First-principles data

DFT (PBEsol) run on HgGeTe2, sheet, +2.4% biaxial strain in its plane finished: average distance from each atom to its closest neighbor = 2.723 Å, distance between the outermost atomic planes = 4.804 Å, shortest Ge–neighbor distance in the first coordination shell = 2.662 Å, d_max from Ge to its first coordination shell = 2.846 Å
r²SCAN+D3(BJ) run on WAsI [No. 6], (001)-plane biaxial strain: -4.5%, cell clamped out of plane finished: average distance from each atom to its closest neighbor = 2.620 Å, shortest I–neighbor distance in the first coordination shell = 2.711 Å, d_max from I to its first coordination shell = 2.843 Å
DFT (r2SCAN) run on PdTe2, nanosheet, ε_biax = +2% in plane finished: average distance from each atom to its closest neighbor = 2.624 Å, distance between the outermost atomic planes = 1.574 Å, shortest Te–neighbor distance in the first coordination shell = 2.624 Å, d_max from Te to its first coordination shell = 2.797 Å
DFT (r2SCAN) run on In3Se2S, nanosheet, ε_biax = +0.5% in plane finished: average distance from each atom to its closest neighbor = 2.605 Å, distance between the outermost atomic planes = 5.377 Å, shortest In–neighbor distance in the first coordination shell = 2.543 Å, d_max from In to its first coordination shell = 2.801 Å